Simulation summary

| Formula | Symmetry | Functional | Result |
|---|---|---|---|
| InTiF4 | Pnna, no. 52 | r²SCAN+U | mean atomic volume 15.7 Å³/atom |
| Ge2SiP4 | P2/m, no. 10 | r²SCAN+rVV10 | volumetric mass density 3.15 g/cm3; E_hull (compound itself excluded from the hull) 31 meV per atom; atomization energy per atom 3.93 eV per atom |
| Sn3SiO5 | C2, no. 5 | r²SCAN+rVV10 | enthalpy of formation -1.95 eV per atom |
| Ca2GaNbN4 | I-4 | hybrid DFT (HSE06) | calculated band gap E_g 4.06 eV |